DFT results

formula, space group, theory, E_form [eV per atom]
InBNAs, "R3m, no. 160", PET-OMat-S (machine-learned potential), -0.1